## Pd (Fm-3m, No. 225), I–vacancy complex, nearest neighbors of I: 12 Pd
DFT (r2SCAN) results
remark: run without spin, though r2SCAN would give the crystal moments
smallest ħω of the three localized I modes in a rigid host lattice: 11 meV
I LVM energy (middle of 3 modes, fixed host): 11 meV
energy of the highest of the three local vibrational modes of I in a frozen host lattice: 11 meV